Q: What does DFT-r2SCAN give for an ordered substitutional alloy with Ta occupying 1/8 of the Ti sites in TiN (Fm-3m) (neutral Ti7TaN8 cell of symmetry Fm-3m, in tension along [100], other stresses relaxed)?
A: The transverse strain perpendicular to the loading direction and to [010] at 1% tensile strain is -0.2 %, the transverse strain perpendicular to the loading direction and to [010] at 2.5% tensile strain is -0.4 %, the transverse strain perpendicular to the loading direction and to [010] at 5% tensile strain is -0.8 %, the transverse strain perpendicular to the loading direction and to [010] at 7.5% tensile strain is -1.1 %, the transverse strain perpendicular to the loading direction and to [010] at 10% tensile strain is -1.5 % and the transverse strain perpendicular to the loading direction and to [010] at 12.5% tensile strain is -1.8 %.

Q: What does DFT-HSE06 give for a Ge dopant on a Zn site (GeZn) in ZnSe (in its lowest form at each charge) (remark: not checked against measurements)?
A: The formation energy change ΔE_form at the VBM for defect charge +2 and a -1.5% hydrostatic change in cell volume is 70 meV, the formation energy change ΔE_form at the VBM for defect charge +2 and a +1.5% hydrostatic change in cell volume is -70 meV, the strain-induced shift in formation energy under -2% in-plane biaxial strain on (001), q = +2, E_F = E_VBM is 194 meV, the strain-induced shift in formation energy under +2% in-plane biaxial strain on (001), q = +2, E_F = E_VBM is 113 meV, the change in defect formation energy at -1% strain under uniaxial stress along [110], charge state +2, Fermi level at the VBM is 108 meV and the change in defect formation energy at +1% strain under uniaxial stress along [110], charge state +2, Fermi level at the VBM is 31 meV.

Q: What does DD-r2SCAN give for an As dopant on an O site (AsO) in baddeleyite (ZrO2) (on the O site with 3 Zr neighbours at a mean 2.09 Å, net spin 0 μB at charge +5 and 1 μB at charge +4, in a metastable form at charge +4) (remark: it has rearranged away from the named sites; one charge is never the lowest (negative U); such barriers missed their lab check, and real ones can be far lower)?
A: The Marcus electron-capture barrier, q = +5 is 0.59 eV.

Task: estimate the rev-vdW-DF2//r2SCAN+rVV10 result for the ligand transfer F* + Sn(acac)2 → acac* + SnF(acac), which hands acac to a top Al atom (originally bonded to 5 F) on amorphous AlF3 (1.39 nm² cell) (remark: r2SCAN+rVV10 missed its lab check on barriers; a higher saddle may lie on the way; a lower path may exist; one site of one small amorphous model; the barrier may be largely the molecule's release from another site; the saddle may be that of another motion).
Answer: activation barrier relative to the adsorbed state 2.23 eV, energy of the TS referenced to the separated reactants 0.16 eV and reverse activation barrier relative to the adsorbed products 1.40 eV

Task: estimate the PBE0-D3(BJ)/SMD//B3LYP-D4 result for the aqueous reaction H2O + Si(OH)3(Si(GeH3)2(SiH3)) → Si(OH)4 + SiH(GeH3)2(SiH3) (undissociated molecules at 1 mol/L in pure water, no explicit solvent) (remark: checked against only a few measurements).
Answer: reaction Gibbs energy Δ_rG at 25 °C -94.7 kJ mol⁻¹

Task: estimate the r2SCAN+rVV10 result for a shorted capacitor of polar (Pca21) Hf0.5Zr0.5O2 (001) between Ti-ended TiN(111) electrodes (8 cation planes thick, ordered alloy, rock-salt TiN strained to fit the film, abrupt single-domain model, polarization counted from cubic fluorite, with Zr in place of all the outermost cations at its top interface) (remark: not checked against measurements; electrons in the film probably pin an interface's barrier; such voltages were far off in lab checks, mostly with the wrong sign).
Answer: built-in voltage V_bi (top minus bottom electron barrier, D = 0) 0.05 V

Q: What does DFT-HSE06 give for Na on Hf's site in 1T-HfS2 (P-3m1) (with the pure elements as reservoirs) (remark: a hybrid suits this metal reservoir poorly; not checked against measurements)?
A: The defect formation energy with E_F halfway between the VBM and CBM is 5.54 eV, the stable charge state q at midgap E_F is -3 e, the defect formation energy of the +1 charge state for E_F at the valence band edge is 6.13 eV and the defect formation energy of the -3 charge state for E_F at the valence band edge is 8.34 eV.

Task: estimate the DFT (LDA) result for Pb-substituted rutile TiO2 with interstitial hydrogen (16-f.u. supercell, 1 Pb_Ti, 2 H_i) (lowest arrangement found, stress-free, space group P1, the ideal rutile cell's axes a ≤ b, single domain at 0 K and fixed strain) (remark: the same calculation in r2SCAN+rVV10 missed its lab check; the rutile cell can't hold a distortion that may lower it; the gap is narrow, which makes responses unsure; undoped rutile TiO2 comes out much too soft).
Answer: average total (electronic + ionic) dielectric constant 117, ε_a(0) 99.4, b-axis static k value 99.7 and static permittivity parallel to the c axis 151

Task: estimate the HSE06-D3(BJ)//r2SCAN+rVV10 result for the etch step (*NH)(*O)SiF2 + HF(g) → (*NH)SiF3 + *OH (HF breaking the Si-O back bond; once the site has reacted with 1 HF) on a-Si2N2O (1.7 NH2 nm⁻², 3.4 OH nm⁻², 3.4 NH nm⁻²) (at the Si that starts bonded to F at 1.58, F at 1.60, O at 1.62 and N at 1.68 Å, whose 1.62 Å bond breaks, 1.18 nm² cell) (remark: not checked against measurements; its edge-sharing tetrahedra may be unusually reactive; one patch of a glass that a learned potential made; one site of one small amorphous model; the surface is metastable, as it has a lower form).
Answer: energy of the product state with respect to the non-interacting reactants -0.13 eV

Q: What does DFT-r2SCAN give for trigonal Pd2Al3 (P-3m1) (D513 structure, in tension along [2-1-10], other stresses relaxed)?
A: The relative change in volume ΔV/V_0 under 1% tensile strain is 0.5 %, the relative change in volume ΔV/V_0 under 2.5% tensile strain is 1.2 %, the relative change in volume ΔV/V_0 under 5% tensile strain is 2.6 %, the relative change in volume ΔV/V_0 under 7.5% tensile strain is 4.0 %, the relative change in volume ΔV/V_0 under 10% tensile strain is 5.7 % and the relative change in volume ΔV/V_0 under 12.5% tensile strain is 7.2 %.

Q: What does r2SCAN+rVV10 give for the reaction Si3H8(g) → Si3H7* + H* (dissociative adsorption) at the two atoms of one dimer (bare Si and bare Si) on otherwise Cl-terminated Si(001)-(2×1) (2.36 nm² cell) (remark: not checked against measurements)?
A: The E(pre-reaction complex) − E(surface) − E(gas-phase reactant) is -0.73 eV and the ΔE from reactants at infinite separation to product is -2.54 eV.

Task: estimate the RPBE on r2SCAN geometries result for a recoiling S atom in MoS2 (2H polytype, bonded to 3 Mo, 150-atom cell at 0 K, at r2SCAN+rVV10's lattice, kicked along [-1 0.04 0.96 0.42], 4° from pointing at a bonded neighbour, on a line that passes 0.2 Å from the Mo atom 2.4 Å ahead, one trajectory after a recoil of 24.8 eV) (remark: not checked against measurements).
Answer: maximum potential energy along the trajectory relative to the perfect crystal 19.24 eV

Task: estimate the HSE06 on r2SCAN geometries result for an O atom (bonded to 3 In and 1 Zn; 3.29 Å from the defect) at interstitial H (charge +1; as a hydroxyl; nearest metals In at 2.6 Å, In at 2.7 Å, In at 2.8 Å, In at 2.9 Å and In at 3.0 Å) in amorphous ternary oxide containing indium and zinc in a mole ratio of 5 to 1 (remark: such values missed their lab check; a learned potential made the glass).
Answer: NQCC C_Q for ¹⁷O 2.52 MHz

Q: What does DFT-HSE06 give for a Na dopant on a Ga site (NaGa) in GaAs (in its lowest form at each charge) (remark: the spin is unsure)?
A: The change in defect formation energy at -1.5% volumetric strain under hydrostatic deformation, charge state 0 is 95 meV, the change in defect formation energy at +1.5% volumetric strain under hydrostatic deformation, charge state 0 is -98 meV, the strain-induced change in formation energy of the defect in charge state 0, most favourable orientation, (001) biaxial strain of -2% is 64 meV, the strain-induced change in formation energy of the defect in charge state 0, most favourable orientation, (001) biaxial strain of +2% is -228 meV, the strain-induced shift in formation energy for the lowest-energy defect orientation, uniaxial stress along [110], -1% strain, q = 0 is 20 meV and the strain-induced shift in formation energy for the lowest-energy defect orientation, uniaxial stress along [110], +1% strain, q = 0 is -62 meV.

Task: estimate the DFT-r2SCAN result for Y at the coincidence interface of Cu(111) with Al-terminated α-Al2O3(0001) (one solute atom per 0.72 nm², matched at 13:4 surface cells, rotated by 13.9°, Al2O3 strained by -4.2% and -4.2%) (remark: this method missed its lab check; an idealized interface, with no sites tried inside the Al2O3; the cell's two interfaces act on each other across the thin layer; a lower, rearranged form isn't counted; the fracture surfaces are metastable).
Answer: free-surface minus interface segregation energy per solute atom (Rice-Wang, negative = embrittling), with the solute on the Cu fracture surface 1.20 eV and change in work of separation per area for cleavage that leaves the solute on copper 0.27 J m-2

Task: estimate the PBE0-D3(BJ)/SMD//B3LYP-D4 with no outer waters and a literature proton hydration energy result for the dissociation of aqueous [La(C2H3O2)(H2O)8]²⁺ into [La(C2H3O2)(OH)(H2O)7]⁺ and H⁺ (ligand, in any protonation state: acetate) (remark: the same calculation in ωB97M-V/SMD missed its lab check; the method's mean absolute error on like measurements is 4.1 log units).
Answer: negative base-10 logarithm of the acid dissociation constant at 25 °C 13.3